Simulation summary

Formula; Space group; System; Method; Density of states within about 0.4 eV of the Fermi energy [states/eV per atom]
trigonal aluminum diboride; P-3m1, no. 164; Nb replacing Al, 1 in 18; r2SCAN; 0.107